| crystal | system | method | remark | result |
|---|---|---|---|---|
| neutral Tc atom interacting with a neutral Os atom in vacuum | lowest state found, impact parameter b = 0, vs. Ecm | scalar-relativistic r2SCAN | not checked against measurements; r2SCAN's free Tc atom has a configuration that isn't the lowest in CCSD(T); lacks spin-orbit coupling, which matters here | distance of closest approach (at 1 eV) 1.669 Å; distance of closest approach (at 3 eV) 1.625 Å; distance of closest approach (at 10 eV) 1.520 Å; distance of closest approach (at 30 eV) 1.369 Å; distance of closest approach (at 100 eV) 1.159 Å |
| neutral O atom interacting with a neutral Sb atom in vacuum | lowest state found, impact parameter b = 0, vs. Ecm | scalar-relativistic MP2 | not checked against measurements | distance of closest approach (at 1 eV) 1.445 Å; distance of closest approach (at 3 eV) 1.402 Å; distance of closest approach (at 10 eV) 1.299 Å; distance of closest approach (at 30 eV) 1.146 Å; distance of closest approach (at 100 eV) 0.918 Å; distance of closest approach (at 300 eV) 0.685 Å |
| neutral Ca atom interacting with a neutral Xe atom in vacuum | lowest state found, impact parameter b = 0, vs. Ecm | scalar-relativistic MP2 | not checked against measurements | distance of closest approach (at 1000 eV) 0.611 Å; distance of closest approach (at 3000 eV) 0.4193 Å |
| an isolated pair of neutral Nb and Xe atoms | lowest electronic state found, head-on collision, by centre-of-mass energy | scalar-relativistic CCSD(T) | not checked against measurements | distance of closest approach (at 1 eV) 2.399 Å; distance of closest approach (at 3 eV) 2.177 Å; distance of closest approach (at 10 eV) 1.889 Å; distance of closest approach (at 30 eV) 1.597 Å; distance of closest approach (at 100 eV) 1.273 Å; distance of closest approach (at 300 eV) 0.981 Å |
| neutral Ga atom interacting with a neutral Ir atom in vacuum | lowest state found, impact parameter b = 0, vs. Ecm | scalar-relativistic ωB97M-V | not checked against measurements; lacks spin-orbit coupling, which matters here | distance of closest approach (at 1 eV) 1.798 Å; distance of closest approach (at 3 eV) 1.724 Å; distance of closest approach (at 10 eV) 1.575 Å; distance of closest approach (at 30 eV) 1.376 Å; distance of closest approach (at 100 eV) 1.122 Å |
| an isolated pair of neutral F and K atoms | lowest electronic state found, head-on collision, by centre-of-mass energy | scalar-relativistic LDA | not checked against measurements | distance of closest approach (at 1 eV) 1.423 Å; distance of closest approach (at 3 eV) 1.364 Å; distance of closest approach (at 10 eV) 1.215 Å; distance of closest approach (at 30 eV) 0.993 Å; distance of closest approach (at 100 eV) 0.761 Å; distance of closest approach (at 300 eV) 0.572 Å |
| an isolated pair of neutral P and Cr atoms | lowest electronic state found, head-on collision, by centre-of-mass energy | scalar-relativistic Hartree-Fock | not checked against measurements | distance of closest approach (at 1 eV) 1.973 Å; distance of closest approach (at 3 eV) 1.784 Å; distance of closest approach (at 10 eV) 1.502 Å; distance of closest approach (at 30 eV) 1.199 Å; distance of closest approach (at 100 eV) 0.918 Å; distance of closest approach (at 300 eV) 0.691 Å |
| neutral Co atom interacting with a neutral Nb atom in vacuum | lowest state found, impact parameter b = 0, vs. Ecm | scalar-relativistic PBE0 | not checked against measurements | distance of closest approach (at 1 eV) 1.621 Å; distance of closest approach (at 3 eV) 1.532 Å; distance of closest approach (at 10 eV) 1.387 Å; distance of closest approach (at 30 eV) 1.216 Å; distance of closest approach (at 100 eV) 0.996 Å; distance of closest approach (at 300 eV) 0.796 Å |